crystal  space group  lab value  method  result
germanium(II) iodide (GeI2)  P6_3/m  GeI2 (P-3m1): cohesive energy = 2.31 eV per atom (heats of formation)  r2SCAN+rVV10  crystallographic density D_x 3.30 g/cm³; formation energy with respect to competing phases 98 meV/atom; cohesive energy E_c 2.53 eV per atom
Cs2YCuP2  P-4m2  -  r2SCAN+rVV10  crystallographic density D_x 4.63 g/cm³; formation energy with respect to competing phases 132 meV/atom; cohesive energy E_c 3.63 eV per atom
Ba3AlO  Imma  -  SCAN  crystallographic density D_x 4.65 g/cm³; electronic DOS g(E_F) 0.60 per eV per atom
orthorhombic beryllium silicon nitride  Pna2_1  density = 3.24 g/cm³ (298 K, X-ray)  DFT (r2SCAN)  crystallographic density D_x 3.24 g/cm³; formation energy with respect to competing phases -143 meV/atom; cohesive energy E_c 5.91 eV per atom
LuTa4Re3Os2  R-3m  -  DFT (r2SCAN)  crystallographic density D_x 18.53 g/cm³; formation energy with respect to competing phases 42 meV/atom; cohesive energy E_c 7.95 eV per atom; electronic DOS g(E_F) 0.19 per eV per atom
Sr4ThB10C10  P4/m  -  DFT-PBEsol  crystallographic density D_x 4.74 g/cm³; formation energy with respect to competing phases 2 meV/atom; electronic DOS g(E_F) 0.16 per eV per atom
Sr2BiI  Fd-3m  -  r2SCAN+rVV10  crystallographic density D_x 5.25 g/cm³; cohesive energy E_c 3.44 eV per atom
AsPO5  C2/c  -  r2SCAN+rVV10  crystallographic density D_x 4.20 g/cm³; formation energy with respect to competing phases 8 meV/atom; cohesive energy E_c 4.74 eV per atom